Simulation summary

monoclinic TlAgS in No. 12 was studied in optB86b-vdW, where its density equals 7.59 g/cm³.
Within PBEsol, YCo4Ge2 in P42/mnm is found to have a density of 8.34 g/cm³ and a states at Fermi level of 0.77 per eV per atom.
Within PBE, cubic Li3C in No. 225 (nonmagnetic calculation) is found to have a density of 1.48 g/cm³, a cohesive energy of 2.71 eV/atom and a states at Fermi level of 0.40 per eV per atom.
cubic Sr3PbS4 in No. 221 was studied in PBE, where its density equals 4.50 g/cm³, its energy above competing phases equals -10 meV/atom and its cohesive energy equals 4.27 eV/atom.
Within r2SCAN, tetragonal Co5Fe4Ge3O16 in No. 115 is found to have a density of 5.67 g/cm³, an energy above competing phases of 38 meV/atom, a cohesive energy of 5.04 eV/atom and a states at Fermi level of 0.23 per eV per atom.
Within r2SCAN, monoclinic LuCuTe2 in No. 10 is found to have a density of 7.54 g/cm³, an energy above competing phases of 30 meV/atom and a cohesive energy of 4.16 eV/atom.
monoclinic K2Ag2V2O7 in No. 12 was studied in r²SCAN+U, where its density equals 3.94 g/cm³ and its energy above competing phases equals 30 meV/atom.
ThCr2Si2-type BaCo2As2 in I4/mmm was studied in r2SCAN, where its density equals 6.81 g/cm³, its cohesive energy equals 4.08 eV/atom and its states at Fermi level equals 0.594 per eV per atom.
Within r2SCAN, Li3La3Zn2Ge4 in P-3m1 is found to have a density of 5.52 g/cm³, an energy above competing phases of 44 meV/atom, a cohesive energy of 3.59 eV/atom and a states at Fermi level of 0.60 per eV per atom.
Within r2SCAN, cubic LiRuIn2 in No. 225 is found to have a density of 8.30 g/cm³, an energy above competing phases of 54 meV/atom, a cohesive energy of 3.38 eV/atom and a states at Fermi level of 0.49 per eV per atom.
Experimentally, ZrCl4 (monoclinic, P2/c) has a density of 2.803 g/cm³ (288 K). monoclinic ZrCl4 in No. 13 was studied in PBE, where its density equals 2.16 g/cm³, its energy above competing phases equals -415 meV/atom and its cohesive energy equals 4.25 eV/atom.
Zr2Mn2InGa in Cmcm was studied in r2SCAN, where its density equals 7.20 g/cm³, its cohesive energy equals 4.21 eV/atom and its states at Fermi level equals 0.463 per eV per atom.
rhombohedral Li3NiF5 in No. 160 was studied in r²SCAN+U, where its density equals 3.23 g/cm³ and its energy above competing phases equals 74 meV/atom.
Experimentally, CaFe2O4 (Pnma) has a density of 4.68 g/cm³. monoclinic CaFe2O4 in No. 11 was studied in r²SCAN+U, where its density equals 4.19 g/cm³ and its energy above competing phases equals 45 meV/atom.
RbGaSb2 in P42/ncm was studied in r²SCAN+rVV10, where its density equals 4.69 g/cm³ and its cohesive energy equals 2.77 eV/atom.
Within r²SCAN+rVV10, trigonal PbCdSe2 in No. 156 (nonmagnetic calculation) is found to have a density of 6.75 g/cm³ and a cohesive energy of 3.11 eV/atom.
Within PBE, hexagonal LiSc3Al3Si2 in No. 189 is found to have a density of 2.99 g/cm³, an energy above competing phases of 35 meV/atom, a cohesive energy of 4.26 eV/atom and a states at Fermi level of 0.37 per eV per atom.
Within r2SCAN, cubic Cs2CoTlH6 in No. 225 is found to have a density of 5.57 g/cm³ and a cohesive energy of 2.34 eV/atom.
Within r²SCAN+rVV10, tetragonal CaFeB in No. 129 is found to have a density of 3.36 g/cm³, an energy above competing phases of 90 meV/atom, a cohesive energy of 4.62 eV/atom and a states at Fermi level of 0.56 per eV per atom.
Within r2SCAN, TlSiTe2 in P21/c is found to have a density of 5.47 g/cm³ and a cohesive energy of 3.07 eV/atom.
When Nb (Im-3m) is measured, the density is 8.57 g/cm³ (at STP) and the cohesive energy is 173 kcal/mol (bcc, heat of sublimation). Within r2SCAN, body-centered cubic Nb is found to have a density of 8.57 g/cm³, an energy above competing phases of 0 meV/atom, a cohesive energy of 6.43 eV/atom and a states at Fermi level of 1.42 per eV per atom.
Within PBE, KVF6 in R-3m is found to have a density of 2.68 g/cm³, an energy above competing phases of 6 meV/atom and a cohesive energy of 4.52 eV/atom.
tetragonal LiAgSe in No. 129 was studied in r2SCAN, where its density equals 5.47 g/cm³, its energy above competing phases equals 18 meV/atom and its cohesive energy equals 3.09 eV/atom.
orthorhombic NdInSb2 in No. 63 (nonmagnetic calculation) was studied in r²SCAN+rVV10, where its density equals 6.89 g/cm³ and its states at Fermi level equals 0.227 per eV per atom.